Crystal & Symmetry & Case & Theory & Remark & Electron-phonon interaction constant lambda & Electronic MFP λ$_e$ (T = 300 K) [nm] \\
\hline
ruthenium monoaluminide & P2$_1$3 & - & DFT-r2SCAN & - & 0.502 & 2.746 \\
Li2CdIn & F-43m & on the lattice of Li2IrIn & DFT-PBEsol & - & 0.266 & 22.89 \\
Al2 Mo1 & Cmcm & - & DFT-PBEsol & doubtful & 0.165 & 9.702 \\
C1 N2 Nb1 V2 & Amm2 & using the NbMo$_2$CN$_2$ cell parameters & DFT-PBEsol & - & 0.410 & 2.946 \\
Ir2CuZn4 & Cmmm & on the lattice of Ir2AuZn4 & DFT-r2SCAN & - & 0.196 & 20.65 \\
Ag1 Al2 Cu1 & Pmm2 & using the AgCuZn$_2$ cell parameters & DFT-r2SCAN & - & 0.218 & 22.77 \\
CaRuZn & Imma & - & DFT-r2SCAN & - & 0.599 & 4.123 \\
Ir7 Ta1 & Fm-3m & - & DFT-r2SCAN & - & 0.503 & 6.654 \\
Mo1 Pt1 Ru1 W1 & Pmmm & - & DFT-r2SCAN & - & 0.480 & 8.620 \\
NbW & Cmmm & at 7.5 GPa & DFT-r2SCAN & - & 0.284 & 16.09 \\
HfVW2 & Cmmm & - & DFT-r2SCAN & - & 0.723 & 4.896 \\
Nb1 Si2 Ta1 W2 & Fmm2 & using the HfTaW$_2$Si$_2$ cell parameters & DFT-r2SCAN & - & 0.939 & 2.263 \\